Calculated properties

We ran HSE on CsV₃O₁₂Se₂ (space group P6₃) and found that its calculated least direct gap is 4.08 eV and its calculated band gap with spin-orbit coupling is 4.01 eV.
When YLaSr₂S₄ (space group P2/m) is calculated with r2SCAN+rVV10 (remark: metallic, and in good metals electrons carry most of the heat), the bulk over shear modulus is 1.63, the longitudinal sound speed is 5.44 km/s, the transverse sound speed is 3.16 km/s, the mean sound speed is 3.51 km/s, the Debye temperature is 358 K and the minimum lattice thermal conductivity is 0.77 W/(m K).